DFT results

Within r²SCAN, nitrogen incorporated in place of oxygen in an amorphous InGaZnO4 network quenched at 3 kelvin per picosecond (O site with Zn–O = 1.97 Å and In–O = 2.10, 2.27, 2.45 Å before defect formation) (remark: a learned potential made the glass; not checked against measurements, and a related check on crystals missed; the RPA puts such levels lower in energy; one site in one model) is found to have a (1+/1−) CTL below the CBM of 0.54 eV.